Q: What does SevenNet-0 (machine-learned potential) give for Ag8 Ti5 V1 (Cmmm, #65) (biaxially strained by +1.2% in the (001) plane) (remark: not the ground state)?
A: The strain energy per atom is 2.144 meV/atom and the average in-plane stress (σxx + σyy)/2 (tensile > 0) is 1.610 GPa.

Task: estimate the rev-vdW-DF2 result for Se1 Te2 (R3m, #160) (biaxially strained by +1.2% in the (0001) plane).
Answer: strain energy per atom 1.761 meV/atom and average in-plane stress (σxx + σyy)/2 (tensile > 0) 0.782 GPa

Q: What does DFT-PBEsol give for Ba4 Bi4 Ge1 Sn1 (Cm, #8) (biaxially strained by -1.2% in the (010) plane)?
A: The strain energy per atom is 2.127 meV/atom and the average in-plane stress (σxx + σyy)/2 (tensile > 0) is -0.701 GPa.

Task: estimate the DFT-PBEsol result for Ga4 Nb3 O16 Ta1 (C2, #5) (uniaxial [001] strain of -1.2%).
Answer: strain energy per atom 1.348 meV/atom and longitudinal stress in uniaxial tension (+) or compression (−) -3.096 GPa

Q: What does DFT-PBEsol give for InAl3PAs3 (Pmm2) (-2.4% uniaxial strain along [001], other dimensions held)?
A: The strain energy per atom is 4.379 meV/atom and the longitudinal stress in uniaxial tension (+) or compression (−) is -2.477 GPa.

Q: What does MACE-MPA-0 (machine-learned potential) give for Br5 Cs2 I1 Mo1 (I4mm, #107) (-2.25% equibiaxial strain in (001), other strain components zero)?
A: The strain energy per atom is 2.684 meV/atom and the average in-plane stress (σxx + σyy)/2 (tensile > 0) is -0.539 GPa.

Task: estimate the EAM (force field) result for Al3 Co3 Cu1 (R3m, #160) (uniaxial [0001] strain of -1.5%) (remark: doubtful: it relaxed to a cell whose proportions differ from the given one's by over 8%).
Answer: strain energy per atom 1.360 meV/atom and longitudinal stress in uniaxial tension (+) or compression (−) -2.182 GPa

Task: estimate the DFT (LDA) result for Heusler TiCo2Al (Fm-3m, #225) (uniaxial [001] strain of +3%) (remark: doubtful).
Answer: strain energy per atom 1.005 meV/atom and longitudinal stress in uniaxial tension (+) or compression (−) 0.473 GPa

Q: What does SevenNet-l3i5 (machine-learned potential) give for Cu1 Ge1 P1 Se1 (R3m, #160) (biaxially strained by -0.75% in the (10-10) plane)?
A: The strain energy per atom is 0.707 meV/atom and the average in-plane stress (σxx + σyy)/2 (tensile > 0) is -0.725 GPa.

Q: What does CHGNet 0.3.0 (machine-learned potential) give for N5 Ta4 (I4/m, #87) (uniaxial [100] strain of -3%)?
A: The strain energy per atom is 4.413 meV/atom and the longitudinal stress in uniaxial tension (+) or compression (−) is -4.202 GPa.

Task: estimate the DFT-r2SCAN result for Hg3 Se4 Te2 Zn3 (P3m1, #156) (uniaxial [0001] strain of -1.5%).
Answer: strain energy per atom 1.479 meV/atom and longitudinal stress in uniaxial tension (+) or compression (−) -1.093 GPa

Task: estimate the DFT-PBEsol result for Al8 Fe4 La1 (I4/mmm, #139) (-2.25% equibiaxial strain in (001), other strain components zero).
Answer: strain energy per atom 16.09 meV/atom and average in-plane stress (σxx + σyy)/2 (tensile > 0) -7.970 GPa

Task: estimate the r2SCAN+D3(BJ) result for 2H β-gallium selenide (uniaxial [11-20] strain of -2%).
Answer: strain energy per atom 3.188 meV/atom and longitudinal stress in uniaxial tension (+) or compression (−) -2.034 GPa

Q: What does EAM (force field) give for Ni2Fe (P2/m) (+1.8% shear strain between [010] and [001])?
A: The strain energy per atom is 1.582 meV/atom and the τ is 2.692 GPa.

Task: estimate the optB88-vdW result for F1 Mg6 N1 Si1 Sn1 (F-43m, #216) (uniaxial [111] strain of -1.6%).
Answer: strain energy per atom 1.811 meV/atom and longitudinal stress in uniaxial tension (+) or compression (−) -1.625 GPa

Q: What does PET-OMat-S (machine-learned potential) give for FeZn13 (C2/m) (+2.4% biaxial strain in the (001) plane)?
A: The strain energy per atom is 6.396 meV/atom and the average in-plane stress (σxx + σyy)/2 (tensile > 0) is 2.794 GPa.

Q: What does PET-MAD-S 1.6 (machine-learned potential) give for fluorite-type PtSn2 (+6.75% shear deformation between [110] and [001])?
A: The strain energy per atom is 5.594 meV/atom and the τ is 1.227 GPa.

Task: estimate the PET-OMAD-S (machine-learned potential) result for CsBi4Te6 (cesium bismuth telluride) (C2/m, #12) (biaxially strained by +2% in the (100) plane).
Answer: strain energy per atom 4.552 meV/atom and average in-plane stress (σxx + σyy)/2 (tensile > 0) 0.971 GPa

Q: What does SevenNet-l3i5 (machine-learned potential) give for B3 Cr2 (Cmcm, #63) (uniaxial [010] strain of -0.5%)?
A: The strain energy per atom is 0.218 meV/atom and the longitudinal stress in uniaxial tension (+) or compression (−) is -1.801 GPa.

Task: estimate the DFT-PBEsol result for TiSiO4 (titanium orthosilicate) (I41/a, #88) (uniaxial [110] strain of +1.5%).
Answer: strain energy per atom 1.521 meV/atom and longitudinal stress in uniaxial tension (+) or compression (−) 3.916 GPa

Q: What does MACE-MPA-0 (machine-learned potential) give for Nb1 O8 Sc1 Ta1 Y1 (P2, #3) (uniaxial [100] strain of +1%)?
A: The strain energy per atom is 0.587 meV/atom and the longitudinal stress in uniaxial tension (+) or compression (−) is 1.524 GPa.

Q: What does MACE-MPA-0 (machine-learned potential) give for Ag2 Ce1 N2 (P-3m1, #164) (+2.4% equibiaxial strain in (0001), other strain components zero)?
A: The strain energy per atom is 14.12 meV/atom and the average in-plane stress (σxx + σyy)/2 (tensile > 0) is 5.610 GPa.

Q: What does DFT-PBEsol give for Pb3 S4 Se2 Sn3 (P3m1, #156) (uniaxially strained by -3% along [11-20], zero transverse strain)?
A: The strain energy per atom is 7.421 meV/atom and the longitudinal stress in uniaxial tension (+) or compression (−) is -3.194 GPa.

Task: estimate the MS-B86bl result for Heusler MnFe2Si (biaxially strained by +3% in the (001) plane) (remark: doubtful: the reference from which the result counts may be unsound).
Answer: strain energy per atom 0.531 meV/atom

Task: estimate the PET-OMat-S+D3(BJ) (machine-learned potential) result for Mg2 O3 V1 (Immm, #71) (uniaxial [010] strain of -1%).
Answer: strain energy per atom 0.937 meV/atom and longitudinal stress in uniaxial tension (+) or compression (−) -3.236 GPa

Task: estimate the MACE-MPA-0 (machine-learned potential) result for Zr2TiPt4Si4 (Immm) (-2.4% uniaxial strain along [010]).
Answer: strain energy per atom 6.651 meV/atom and longitudinal stress in uniaxial tension (+) or compression (−) -5.570 GPa

Task: estimate the PET-OMAD-S (machine-learned potential) result for Mo5 Nb2 (C2/m, #12) (biaxially strained by +3% in the (001) plane).
Answer: strain energy per atom 30.55 meV/atom and average in-plane stress (σxx + σyy)/2 (tensile > 0) 10.07 GPa

Q: What does DFT-PBEsol give for Al1 Ga1 Mg6 Pd2 (Pmm2, #25) (uniaxial [010] strain of -1%) (remark: doubtful)?
A: The strain energy per atom is 0.653 meV/atom.

Task: estimate the SevenNet-0 (machine-learned potential) result for bronze-phase titanium dioxide (+2.25% shear deformation between [001] and [010]).
Answer: strain energy per atom 0.959 meV/atom and τ 1.124 GPa

Q: What does MACE-MPA-0 (machine-learned potential) give for Mo6 Nb1 Ta1 Ti1 (P312, #149) (+1.5% equibiaxial strain in (0001), other strain components zero)?
A: The strain energy per atom is 12.77 meV/atom and the average in-plane stress (σxx + σyy)/2 (tensile > 0) is 8.090 GPa.

Task: estimate the DFT (LDA) result for InGaSSe (R3m) (+1.6% biaxial strain in the (0001) plane, other dimensions held).
Answer: strain energy per atom 4.429 meV/atom and average in-plane stress (σxx + σyy)/2 (tensile > 0) 1.759 GPa

Q: What does DFT-PBEsol give for Co8 Pt1 Rh1 (P4/m, #83) (biaxially strained by +1% in the (001) plane) (remark: doubtful)?
A: The strain energy per atom is 1.780 meV/atom.